Within LDA, C incorporated on the N sublattice (site 1 of 6) in YAl3In2N6 (P3m1, No. 156) (1 in 24) is found to have a calculated largest energy gap near the Fermi level of 0.869 eV and a calculated HOMO-LUMO energy gap ΔEHL of 0.000 eV.
Within PBE+D3(BJ), Cd incorporated on the Bi sublattice (3-fold site) in BiSbS3 (Cm, No. 8) (1 in 6) (remark: doubtful) is found to have a calculated largest energy gap near the Fermi level of 0.821 eV.